Simulation summary

Within ωB97X-D3(BJ), the gas-phase abstraction by O from Rh(N,N'-dimethylacetamidinate)(CO)2, giving Rh(CH3NC(CH3)NCH2)(CO)2 + OH (Me-amd: N,N'-dimethylacetamidinate) is found to have a Hirshfeld stockholder charge on the first product's rhodium atom of 0.19 e, an interatomic distance R(O-H) of the newly created bond in the second product of 0.98 Å, a Mayer bond order (MBO) of the newly formed O–H bond in the second product of 0.99 and a net charge on O in the second product from Hirshfeld population analysis of -0.17 e. Within ωB97X-D3(BJ), the gas-phase abstraction Rh(Me-amd)(CO)2 + CH3 → Rh(CH3NC(CH2)NCH3)(CO)2 + CH4 (Me-amd: N,N'-dimethylacetamidinate) is found to have a Hirshfeld stockholder charge on the first product's rhodium atom of 0.22 e, an interatomic distance R(C-H) of the newly created bond in the second product of 1.10 Å, a Mayer bond order (MBO) of the newly formed C–H bond in the second product of 1.00 and a net charge on C in the second product from Hirshfeld population analysis of -0.17 e.